DFT results

initially bare amorphous InGaZnO4, then modified (added HCl: 6.0 per nm²), recoil ejection of ZnCl from the surface, kick along the outward normal to the group ZnCl as a whole, which has 1 Zn-O and 2 Zn-Cl bonds to the surface and whose Zn lies 1.76 Å below the highest atom, 1.16 nm² cell at 0 K | r2SCAN molecular dynamics (remark: not checked against measurements; may be off, as the trajectory didn't conserve energy well; a learned potential made the glass; the threshold for a recoil of one of its atoms alone could be quite different) | threshold recoil energy (at which the Zn leaves as ZnCl2): 4.61 eV
wurtzite GaN, complex of a Li-on-Ga substitution and a Fe-on-Ga substitution (Li_Ga–Fe_Ga), in its lowest form at each charge | DFT (r2SCAN) (remark: its two charges lie on unlike sites or axes; not checked against measurements) | transition level above valence band (-1/-2): 1.20 eV | pressure coefficient of the transition level's height above the valence band (-1/-2): 9 meV/GPa | pressure coefficient of the transition level's depth below the conduction band (-1/-2): 26 meV/GPa
substitutional As on a Si site at the C54 TiSi2(001)/N-terminated TiN(111) coincidence interface, one solute atom per 1.38 nm², matched at 7:19 surface cells, rotated by 4.2°, TiN strained by -3.1% and -3.6%, with a the shortest axis and c the longest | RPBE (remark: the same calculation in r2SCAN missed its lab check; an idealized interface, with no sites tried inside the TiN; the host has moments that may be an artifact; the conductor would break within itself first; the fracture surfaces are metastable) | Rice-Wang change in the work of separation per solute atom (negative if embrittling) (solute on the TiSi2 fracture surface): -1.20 eV
NH3* + I* -> NH2* + HI* step on the Si-terminated Mo5Si3(110) slab | RPBE//rev-vdW-DF2 (remark: not checked against measurements) | reaction energy (each species adsorbed separately): 1.23 eV